PBE0-D3(BJ)/SMD//B3LYP-D4 with 12 explicit outer waters run on conversion of [MoO₂(C₂O₄)(H₂O)₂] to [MoO₂(C₂HO₄)₂(H₂O)] in water with uptake of C₂H₂O₄ and release of H₂O, ligand, in any protonation state: oxalate (remark: not checked against measurements, and ωB97M-V/SMD's mean absolute error on binding constants is 2.5 log units) finished: log10(Keq) at T = 25 °C = -5.1
PBE0-D3(BJ)/SMD//B3LYP-D4 with 12 explicit outer waters run on the aqueous equilibrium [Sb(OH)6]⁻ + C2H2O4 ⇌ [Sb(C2O4)(OH)4]⁻ + 2 H2O, ligand, in any protonation state: oxalate (remark: not checked against measurements, and ωB97M-V/SMD's mean absolute error on binding constants is 2.5 log units) finished: log10(Keq) at T = 25 °C = 8.0